Simulation summary

At the DFT (r2SCAN) level, sodalite-type Ca4Al6O13 shows an εs of 6.3.
According to DFT (r2SCAN), Cu3FeS4 in P-43m (at 300 K) (remark: metallic, and in good metals electrons carry most of the heat; the lattice part leaves out scattering by electrons, so may be too high) has a κ_lat of 9.7 W/(m K), a κL (isotopically pure) of 9.9 W/(m K), a κL at 100 nm grain size of 4.4 W/(m K), a lattice thermal diffusivity αL of 4.9 mm²/s, an isochoric heat capacity per unit volume of 1.99 MJ/(m³ K) and an anharmonic linewidth/frequency (heat-capacity-weighted, %) of 1.6.
According to r2SCAN + spin-orbit coupling, n-type conduction in hexagonal NaPO3NH3 in P63 has a thermopower at 600 K for a doping level of 1e+18 cm⁻³ of -496 μV/K, a thermopower at 600 K for a doping level of 1e+19 cm⁻³ of -300 μV/K and a thermopower at 600 K for a doping level of 1e+20 cm⁻³ of -126 μV/K.
At the DFT (r2SCAN) level, trigonal PdF3 in P321 (at 300 K) shows a lattice thermal conductivity along the a axis within a single 100 nm grain of 1.5 W/(m K), a lattice contribution to the thermal conductivity along b within one grain of size 100 nm of 1.5 W/(m K) and a lattice thermal conductivity along the c axis within a single 100 nm grain of 2.4 W/(m K).
At the r2SCAN+rVV10 level, tetragonal CuCd2GaSe4 in I-42m shows a root-mean-square displacement of copper along the c axis at 298 K of 0.146 Å, a Cu RMS displacement ⊥ c at 298 K of 0.143 Å, a root-mean-square displacement of cadmium along the c axis at 298 K of 0.128 Å, a Cd RMS displacement ⊥ c at 298 K of 0.137 Å, a root-mean-square displacement of gallium along the c axis at 298 K of 0.107 Å and a Ga RMS displacement ⊥ c at 298 K of 0.110 Å.
At the r2SCAN+rVV10 level, monoclinic Ga2Te2S in Cc (at 600 K) shows a frequency at which the normalised accumulated lattice thermal conductivity for 100 nm crystallites reaches 50% of 38 cm^-1 and a frequency at which the normalised accumulated lattice thermal conductivity for 100 nm crystallites reaches 90% of 72 cm^-1.
At the DFT (r2SCAN) level, rhombohedral AgCuF6 in R-3 (at 300 K) shows a median free path ℓ of the phonons that carry heat of 29 nm, a median vg of heat-carrying phonons of 3.0 km/s and a τ_median of heat-conducting phonons of 9.2 ps.
According to DFT (r2SCAN), triclinic Na2AlSi3O8(OH) in P-1 (remark: without LO-TO splitting) has a top zone-centre optical mode of 2356 cm^-1.
At the DFT (r2SCAN) level, orthorhombic PrGaO3 (at 600 K) shows a frequency at which the normalised accumulated lattice thermal conductivity for 100 nm crystallites reaches 50% of 71 cm^-1 and a frequency at which the normalised accumulated lattice thermal conductivity for 100 nm crystallites reaches 90% of 408 cm^-1.
At the DFT (r2SCAN) level, rhombohedral Zn2GeO4 in R-3 shows a phonon frequency ω of the mode with the highest Raman intensity of 789 cm^-1, a percentage share of the strongest Raman line in the spectrum's area of 59, a scattering efficiency of the most intense Raman band of 150 ×10⁻⁹ per cm per sr, a total Raman scattering efficiency of 250 ×10⁻⁹ per cm per sr and an average electronic dielectric constant of 3.29.
At the r2SCAN+U level, monoclinic Fe2O(PO4) in C2/c (at 600 K) shows a κ_lat of 2.4 W/(m K), a κL (isotopically pure) of 2.4 W/(m K), a κL at 100 nm grain size of 2.3 W/(m K), a lattice thermal diffusivity αL of 0.74 mm²/s, an isochoric heat capacity per unit volume of 3.27 MJ/(m³ K) and an anharmonic linewidth/frequency (heat-capacity-weighted, %) of 6.6.
At the HSE06 + spin-orbit coupling level, K2GeAs2 in Ibam shows a ni at 900 K of 1.8e+16 cm⁻³.
At the DFT (r2SCAN) level, Fe2P-type Mn2P shows an average phonon frequency of the Mn atoms of 207 cm^-1 and an average phonon frequency of the P atoms of 304 cm^-1.
According to DFT (r2SCAN), triclinic LiTaO3 in P-1 (at 300 K) has a median group velocity of heat-carrying phonons along the direction of highest thermal conductivity of 2.6 km/s and a median lifetime of heat-carrying phonons along the direction of highest thermal conductivity of 11 ps.
According to HSE06 + spin-orbit coupling, hole carriers in orthorhombic Sr3P4 in Fdd2 has a thermopower at 600 K for a doping level of 1e+18 cm⁻³ of 737 μV/K, a thermopower at 600 K for a doping level of 1e+19 cm⁻³ of 539 μV/K, a thermopower at 600 K for a doping level of 1e+20 cm⁻³ of 340 μV/K and a thermopower at 600 K for a doping level of 1e+21 cm⁻³ of 142 μV/K.
At the HSE06 + spin-orbit coupling level, orthorhombic Ba2BiSbS5 in Cmc21 shows a σ/τ (undoped, 300 K) of 0.030 ×10¹⁸ per Ω m s, a σ/τ (undoped, 600 K) of 0.57 ×10¹⁸ per Ω m s and a σ/τ (undoped, 900 K) of 1.8 ×10¹⁸ per Ω m s.
According to DFT (r2SCAN), Ni3Ti-type ZrPd3 has an intraband plasma frequency Ωp of 2.9 eV, an rms Fermi velocity of 0.51 ×10⁶ m/s, a density of states at the Fermi level for both spins of 0.20 per eV per atom, a dimensionless electron–phonon coupling (EPC) strength λ of 0.12, an electron-phonon coupling parameter for transport of 0.12 and a phonon energy at 50% of the integrated transport EPC strength λtr of 18 meV.
At the DFT (r2SCAN) level, rhombohedral Mg2ZnTeO6 in R3 (at 300 K) shows a κ_lat of 7.1 W/(m K), a κL (isotopically pure) of 7.2 W/(m K), a κL at 100 nm grain size of 4.2 W/(m K), a lattice thermal diffusivity αL of 2.5 mm²/s, an isochoric heat capacity per unit volume of 2.86 MJ/(m³ K) and an anharmonic linewidth/frequency (heat-capacity-weighted, %) of 1.6.
At the DFT (r2SCAN) level, tetragonal BaCuAl6 in P4/mmm shows a dimensionless electron–phonon coupling (EPC) strength λ of 0.34, a percentage of the electron-phonon coupling constant λ from the three lowest branches of 19 %, a superconducting transition temperature of 0.00 K, a Tc (anisotropic) of 0.11 K, an electronic heat capacity coefficient renormalised by electron-phonon coupling of 7.9 mJ/(K² mol of formula units) and a density of states at the Fermi level for both spins of 0.31 per eV per atom.
At the r2SCAN + spin-orbit coupling level, Cu2CdSiTe2S2 in C2 (remark: The undoped crystal's own electrons and holes change the coefficient by 10 μV/K or more up to 10¹⁸ per cm³ at 900 K, and the second set's often at heavier doping and lower temperature too. Those values hang on the gap, and on giving electrons and holes the same relaxation time. r2SCAN usually makes a gap too narrow. HSE06 gives these bands a gap of 1.55 eV) shows a conductivity-to-relaxation-time ratio (undoped, most conductive direction, 600 K) of 0.00040 ×10¹⁸ per Ω m s, a conductivity-to-relaxation-time ratio (undoped, most conductive direction, 900 K) of 0.017 ×10¹⁸ per Ω m s, an undoped electrical conductivity normalised by relaxation time τ (second principal axis, 600 K) of 0.00037 ×10¹⁸ per Ω m s, an undoped electrical conductivity normalised by relaxation time τ (second principal axis, 900 K) of 0.017 ×10¹⁸ per Ω m s, an undoped conductivity-to-relaxation-time ratio in the third most conductive principal direction at 600 K of 0.00028 ×10¹⁸ per Ω m s and an undoped conductivity-to-relaxation-time ratio in the third most conductive principal direction at 900 K of 0.013 ×10¹⁸ per Ω m s.
At the DFT (r2SCAN) level, monoclinic NaGeNbO5 in P21/c (at 300 K) shows a 3rd-order/2nd-order force ratio in percent for thermal displacements with classical statistics of 15, a four-phonon share of heat-carrying phonon scattering in per cent of 11 and a coherences' conductivity κC as a percentage of total lattice thermal conductivity of 27.
According to DFT (r2SCAN), monoclinic RbCrUO6(OH)·H2O in P21/c has a √⟨u_a²⟩ of U at 298 K of 0.123 Å, an rms vibrational amplitude of U in the b direction at 298 K of 0.112 Å, a root-mean-square displacement of uranium along the c axis at 298 K of 0.101 Å, a √⟨u_a²⟩ of O at 298 K of 0.170 Å, an rms vibrational amplitude of O in the b direction at 298 K of 0.154 Å and a root-mean-square displacement of oxygen along the c axis at 298 K of 0.160 Å.
According to r2SCAN+rVV10, tetragonal In2GaAs3 in I-4m2 (at 600 K) has a lattice thermal conductivity along the a axis within a single 100 nm grain of 4.1 W/(m K), a lattice contribution to the thermal conductivity along b within one grain of size 100 nm of 4.1 W/(m K) and a lattice thermal conductivity along the c axis within a single 100 nm grain of 2.7 W/(m K).
According to DFT (r2SCAN), Ba2ZnGe2O7 in P-421m has an elastic modulus c11 of 131 GPa, an elastic modulus c12 of 66.8 GPa, an elastic modulus c13 of 58.1 GPa, an elastic modulus c33 of 127 GPa, an elastic modulus c44 of 35.3 GPa and an elastic modulus c66 of 41.7 GPa.